Calculated properties

Formula & Symmetry & System & Functional & Remark & Result & expt. \\
\hline
WMo3 & R-3m & (0001) surface plane, 5.5 Å film & GGA-PBE & - & surface energy 3.19 J/m2 & - \\
TaMoS3Se & P3m1 & neutral Ta vacancy, 24-atom cell, from the pure elements & LDA & doubtful: it includes the strain energy of another functional's geometry & formation energy 4.36 eV & - \\
GaInAsSb & P3m1 & (11-20) surface plane, 8.6 Å film & GGA-PBE & - & ionization energy 4.78 eV & - \\
Ga2AlP2As & P3m1 & neutral As vacancy, 24-atom cell, from the pure elements & GGA-PBE & doubtful: it includes the strain energy of another functional's geometry & formation energy 3.26 eV & - \\
InAlSb2 & R3m & neutral Al vacancy, 28-atom cell & HSE & doubtful & net spin moment of the cell 1 μB & - \\
YPtBi & F-43m & (110) surface plane, 7.2 Å film & r²SCAN & - & mean distance to the nearest neighbour 2.826 Å; distance between the film's outermost nuclei 5.173 Å; shortest distance between two atoms 2.722 Å & - \\
HfTiCSi & Pm & Si-site Ga (6-fold site), 1 in 8 & GGA-PBEsol & - & density of states within about 0.4 eV of the Fermi level 0.422 states/eV per atom & - \\
TiO2 & Pnma & - & GGA-PBE & - & lattice constant a 5.982 Å; lattice constant b 3.773 Å; lattice constant c 9.064 Å; density 2.593 g/cm³; mean distance to the nearest neighbour 1.843 Å; shortest distance between two atoms 1.788 Å & TiO2 (rutile, P42/mnm): density = 4.17 g/cm³ \\